When triclinic Li3V5O10 (P-1) is calculated with r2SCAN+U shifted to the HSE06 gap, the static index of refraction (electronic only) is 2.21, the ε∞ is 4.86, the 589 nm refractive index is 2.39, the static electronic birefringence is 0.318, the refractive-index anisotropy at 589 nm is 0.486 and the direct optical absorption onset E_onset at 1 μm⁻¹ is 2.44 eV.
We ran r2SCAN shifted to the HSE06 gap on KTlMo2O8 (P-3m1) and found that its static index of refraction (electronic only) is 1.86, its ε∞ is 3.46, its 589 nm refractive index is 1.90, its static electronic birefringence is 0.035, its refractive-index anisotropy at 589 nm is 0.035 and its Abbe number is 27.
When monoclinic CaN2I2 (C2/m) is calculated with r2SCAN+rVV10 shifted to the HSE06 gap, the static index of refraction (electronic only) is 1.76, the ε∞ is 3.11, the 589 nm refractive index is 1.80, the static electronic birefringence is 0.079, the refractive-index anisotropy at 589 nm is 0.085 and the Abbe number is 27.
We ran r2SCAN+U shifted to the HSE06 gap on orthorhombic PbMn3(PO4)3 (Imma) and found that its static index of refraction (electronic only) is 1.92, its ε∞ is 3.68, its 589 nm refractive index is 1.91, its static electronic birefringence is 0.212, its refractive-index anisotropy at 589 nm is 0.320 and its direct optical absorption onset E_onset at 1 μm⁻¹ is 1.60 eV.
We ran r2SCAN+U shifted to the HSE06 gap on Rb2Cr(SO4)2·6H2O (P21/c) and found that its static index of refraction (electronic only) is 1.49, its ε∞ is 2.23, its 589 nm refractive index is 1.50, its static electronic birefringence is 0.013, its refractive-index anisotropy at 589 nm is 0.013 and its Abbe number is 82.
We ran r2SCAN+rVV10 shifted to the HSE06 gap on monoclinic Na2SrThBr8 (P2/m) and found that its static index of refraction (electronic only) is 1.77, its ε∞ is 3.13, its 589 nm refractive index is 1.80, its static electronic birefringence is 0.034, its refractive-index anisotropy at 589 nm is 0.038 and its Abbe number is 30.
When hexagonal Sr5Mn3O12F (P63/m) is calculated with r2SCAN+U shifted to the HSE06 gap, the static index of refraction (electronic only) is 1.90, the ε∞ is 3.61, the 589 nm refractive index is 1.96, the static electronic birefringence is 0.004, the refractive-index anisotropy at 589 nm is 0.002 and the Abbe number is 21.
When Rb2CaCe2Se6 (C2/m) is calculated with r2SCAN+rVV10 shifted to the HSE06 gap, the static index of refraction (electronic only) is 2.34, the ε∞ is 5.48, the 589 nm refractive index is 2.82, the static electronic birefringence is 0.260, the refractive-index anisotropy at 589 nm is 0.633 and the direct optical absorption onset E_onset at 1 μm⁻¹ is 2.19 eV.
We ran r2SCAN+rVV10 shifted to the HSE06 gap on orthorhombic SrLaAgS3 (Pnma) and found that its static index of refraction (electronic only) is 2.39, its ε∞ is 5.72, its 589 nm refractive index is 2.55, its static electronic birefringence is 0.038, its refractive-index anisotropy at 589 nm is 0.052 and its direct optical absorption onset E_onset at 1 μm⁻¹ is 2.61 eV.
When monoclinic CuIrS2 (C2/m) is calculated with r2SCAN shifted to the HSE06 gap, the static index of refraction (electronic only) is 3.57, the ε∞ is 12.7, the 589 nm refractive index is 4.30, the static electronic birefringence is 0.358, the refractive-index anisotropy at 589 nm is 0.651 and the direct optical absorption onset E_onset at 1 μm⁻¹ is 1.75 eV.
When monoclinic Ga3Am(BO3)4 (C2) is calculated with r2SCAN shifted to the HSE06 gap, the static index of refraction (electronic only) is 1.75, the ε∞ is 3.08, the 589 nm refractive index is 1.77, the static electronic birefringence is 0.063, the refractive-index anisotropy at 589 nm is 0.066 and the Abbe number is 64.
We ran r2SCAN+rVV10 shifted to the HSE06 gap on trigonal LiDyTe2 (P-3m1) and found that its static index of refraction (electronic only) is 2.83, its ε∞ is 8.03, its 589 nm refractive index is 3.37, its static electronic birefringence is 0.115, its refractive-index anisotropy at 589 nm is 0.290 and its direct optical absorption onset E_onset at 1 μm⁻¹ is 2.37 eV.
When tetragonal ordered Rb0.5K0.5OH (I4/m) is calculated with r2SCAN shifted to the HSE06 gap, the static index of refraction (electronic only) is 1.57, the ε∞ is 2.46, the 589 nm refractive index is 1.58, the static electronic birefringence is 0.008, the refractive-index anisotropy at 589 nm is 0.007 and the Abbe number is 56.
When Cs2PdI2Cl4 (I4/mmm) is calculated with r2SCAN+rVV10 shifted to the HSE06 gap, the static index of refraction (electronic only) is 2.64, the ε∞ is 6.98, the static electronic birefringence is 1.454, the refractive-index anisotropy at 589 nm is 0.855, the direct optical absorption onset E_onset at 1 μm⁻¹ is 1.80 eV and the calculated energy difference ΔE (absorption onset minus band gap) is 0.28 eV.
We ran r2SCAN shifted to the HSE06 gap with spin–orbit coupling on cubic RbPbF3 and found that its static index of refraction (electronic only) is 1.69, its ε∞ is 2.85, its 589 nm refractive index is 1.75, its direct optical absorption onset E_onset at 1 μm⁻¹ is 2.81 eV, its calculated energy difference ΔE (absorption onset minus band gap) is 0.07 eV and its direct optical absorption onset E_onset at 10 μm⁻¹ is 4.34 eV.
When orthorhombic LaCr2CmO6 (Pmc21) is calculated with r2SCAN+U shifted to the HSE06 gap, the static index of refraction (electronic only) is 2.19, the ε∞ is 4.81, the 589 nm refractive index is 2.24, the static electronic birefringence is 0.016, the refractive-index anisotropy at 589 nm is 0.016 and the Abbe number is 34.